r2SCAN predicts that the Ba$_2$La$_4$Sb$_3$O$_2$(1 0 1) surface (I4/mmm) (film 14.5 angstroms in thickness) has a mean nearest-neighbour distance of 2.760 Å, a distance between the top and bottom atomic planes of the slab of 13.67 Å and a shortest nearest-neighbor distance of 2.369 Å.
r2SCAN predicts that the Rb$_3$As$_2$(1 1 0) surface (C2/c) (film 12.6 angstroms in thickness) has a mean nearest-neighbour distance of 3.056 Å, a distance between the top and bottom atomic planes of the slab of 10.63 Å and a shortest nearest-neighbor distance of 2.373 Å.
HSE06 gives the In$_2$AlP$_3$(0 1 0) surface (Cm) (film 12.2 angstroms in thickness) a mean nearest-neighbour distance of 2.421 Å, a distance between the top and bottom atomic planes of the slab of 10.78 Å and a shortest nearest-neighbor distance of 2.334 Å.
r2SCAN gives the (100) surface of Mg5Ga4Al4 (I4/m) (7.7 Å film) a mean nearest-neighbour distance of 2.666 Å, a distance between the top and bottom atomic planes of the slab of 6.128 Å and a shortest nearest-neighbor distance of 2.563 Å.
r2SCAN gives the SrPdIn(10-10) surface (P-62m) (film 6.5 angstroms in thickness) a mean nearest-neighbour distance of 2.902 Å, a distance between the top and bottom atomic planes of the slab of 5.370 Å and a shortest nearest-neighbor distance of 2.745 Å.
HSE06 predicts that the Ra$_2$TeF$_2$(1 0 0) surface (I4/mmm) (film 8.9 angstroms in thickness) has a mean nearest-neighbour distance of 2.770 Å, a distance between the top and bottom atomic planes of the slab of 6.836 Å and a shortest nearest-neighbor distance of 2.543 Å.
r2SCAN gives the (11-20) surface of LiMnIrO6 (P312) (10.0 Å film) a mean nearest-neighbour distance of 1.807 Å, a distance between the top and bottom atomic planes of the slab of 10.25 Å and a shortest nearest-neighbor distance of 1.587 Å.
r2SCAN gives the La$_2$PtSn$_2$(0 1 0) surface (C2/m) (film 7.0 angstroms in thickness) a mean nearest-neighbour distance of 2.859 Å, a distance between the top and bottom atomic planes of the slab of 5.091 Å and a shortest nearest-neighbor distance of 2.620 Å.
PBEsol gives a (110)-oriented slab of TaCuZn$_2$ (approximately 8 Å thick, with Ni on the outermost Cu sites) a mean nearest-neighbour distance of 2.527 Å, a vertical height h between the lowest and highest atoms of 5.952 Å and a substituent–host NN distance in the slab of 2.416 Å.
HSE06 predicts that the Cs$_2$VF$_4$(0 0 1) surface (I4/mmm) (film 21.9 angstroms in thickness) (remark: not the ground state) has a mean nearest-neighbour distance of 2.371 Å, a distance between the top and bottom atomic planes of the slab of 19.26 Å and a shortest nearest-neighbor distance of 2.069 Å.
PBEsol gives a (001)-oriented slab of LiInF$_3$ (≈13-Å-thick layer with the outermost In substituted by Al, indices in the ordered crystal's lattice basis) a mean nearest-neighbour distance of 1.856 Å, a vertical height h between the lowest and highest atoms of 10.72 Å and a substituent–host NN distance in the slab of 1.690 Å.
HSE06 gives the (010) surface of Cd2SeTe (Cm) (8.9 Å film) a mean nearest-neighbour distance of 2.660 Å, a distance between the top and bottom atomic planes of the slab of 7.479 Å and a shortest nearest-neighbor distance of 2.577 Å.
HSE06 predicts that the (11-20) surface of NaMgCuF6 (P312) (10.3 Å film) (remark: doubtful: the run may have ended in a false, metastable or unconverged electronic or spin state) has a mean nearest-neighbour distance of 1.888 Å and a shortest nearest-neighbor distance of 1.740 Å.
HSE06 gives the Sb$_2$OS$_2$(1 0 0) surface (Cmc2$_1$) (film 7.7 angstroms in thickness) a mean nearest-neighbour distance of 2.158 Å, a distance between the top and bottom atomic planes of the slab of 6.967 Å and a shortest nearest-neighbor distance of 1.932 Å.
r2SCAN predicts that the Co$_2$AgCu(11-20) surface (R-3m) (film 3.9 angstroms in thickness) has a mean nearest-neighbour distance of 2.387 Å, a distance between the top and bottom atomic planes of the slab of 3.004 Å and a shortest nearest-neighbor distance of 2.112 Å.
HSE06 gives the Ba$_2$SrWO$_6$(0 1 0) surface (C2/m) (film 6.0 angstroms in thickness) a mean nearest-neighbour distance of 2.094 Å, a distance between the top and bottom atomic planes of the slab of 4.920 Å and a shortest nearest-neighbor distance of 1.799 Å.
r2SCAN gives the Mg$_3$Ir$_2$Cu(1 0 0) surface (Cmmm) (film 6.4 angstroms in thickness) a mean nearest-neighbour distance of 2.598 Å, a distance between the top and bottom atomic planes of the slab of 5.357 Å and a shortest nearest-neighbor distance of 2.494 Å.
r2SCAN gives the stannite Cu$_2$CdGeSe$_4$(1 0 0) surface (I-42m) (film 5.7 angstroms in thickness) a mean nearest-neighbour distance of 2.338 Å, a distance between the top and bottom atomic planes of the slab of 5.768 Å and a shortest nearest-neighbor distance of 2.295 Å.
r2SCAN predicts that the Nb$_4$GeSe$_8$(0 0 1) surface (F-43m) (film 15.6 angstroms in thickness) has a mean nearest-neighbour distance of 2.495 Å, a distance between the top and bottom atomic planes of the slab of 13.56 Å and a shortest nearest-neighbor distance of 2.452 Å.
PBEsol gives a (0001)-oriented slab of Li$_2$NiO$_2$ (approximately 10 Å thick, with Ag on the outermost Li sites) a mean nearest-neighbour distance of 2.051 Å, a vertical height h between the lowest and highest atoms of 10.21 Å and a substituent–host NN distance in the slab of 2.463 Å.
r2SCAN predicts that the (11-20) surface of LiN3 (R-3m) (8.1 Å film) has a mean nearest-neighbour distance of 1.405 Å, a distance between the top and bottom atomic planes of the slab of 6.572 Å and a shortest nearest-neighbor distance of 1.175 Å.
r2SCAN predicts that the (100) surface of Hf4RuRh3 (I4/mmm) (4.5 Å film) has a mean nearest-neighbour distance of 2.652 Å, a distance between the top and bottom atomic planes of the slab of 2.276 Å and a shortest nearest-neighbor distance of 2.626 Å.
r²SCAN+D3(BJ) gives a 2D form of Hf$_2$ZrSnS$_8$ (C2/m) (thickness of 3 layers) a mean nearest-neighbour distance of 2.540 Å, a vertical height h between the lowest and highest atoms of 14.82 Å and a mean spacing of neighbouring layers of 5.909 Å.
HSE06 gives the ordered Hg$_{0.5}$Zn$_{0.5}$Te(1 1 0) surface (I-42d) (film 6.7 angstroms in thickness) a mean nearest-neighbour distance of 2.653 Å, a distance between the top and bottom atomic planes of the slab of 5.020 Å and a shortest nearest-neighbor distance of 2.598 Å.